First-principles data

Compound	System	Functional	Remark	Largest adsorption-induced change in Co-Co bond length [Å]	Largest C-H bond length change upon adsorption [Å]
dicobalt hexacarbonyl tert-butylacetylene adsorbed on Ir(111), with a quarter layer of O in fcc hollows (2×2)	adsorbed as the whole molecule, 0.98 per square nanometre	r²SCAN+rVV10	at best metastable, as a reacted form is lower in r2SCAN+rVV10	0.255	0.190